- Mo<sub>2</sub>TiReTe<sub>8</sub> (space group Pmm2, #25), neutral Te vacancy (next to 2 Mo and 1 Re), supercell of 24 atoms: PBE mean density of states in a window of roughly ±0.4 eV centred on E<sub>F</sub> 0.627 states/eV per atom
- Sn<sub>2</sub>Ag (space group Fm-3m, #225): PBEsol mean density of states in a window of roughly ±0.4 eV centred on E<sub>F</sub> 0.493 states/eV per atom
- ZrHfS<sub>2</sub>Te<sub>2</sub> (space group Pm, #6), neutral S vacancy (next to 2 Hf and 1 Zr), supercell of 24 atoms: rev-vdW-DF2 mean density of states in a window of roughly ±0.4 eV centred on E<sub>F</sub> 0.430 states/eV per atom
- L12 FeNi<sub>3</sub>: PW91 mean density of states in a window of roughly ±0.4 eV centred on E<sub>F</sub> 0.941 states/eV per atom, spin polarisation of the electronic states near the Fermi level -59.55 %, largest local spin magnetic moment μ<sub>spin</sub> 2.859 μB; vs observed: ordered moment = 2.97 μB (Cu3Au type, for Fe, ordered, neutron diffraction)